Calculated properties

amorphous InGaZnO<sub>4</sub> quenched at 3 K/ps, O atom (bonded to 1 In and 3 Zn; 3.41 Å from the defect) at interstitial H (charge -1; as H on metal; nearest metals Zn at 1.6 Å, Zn at 1.7 Å, Ga at 2.7 Å, In at 2.9 Å and In at 3.3 Å) by HSE06 on r2SCAN geometries (remark: such values missed their lab check; a learned potential made the glass; usually not the lowest form at this charge) -> ¹⁷O QCC (C_Q) -3.40 MHz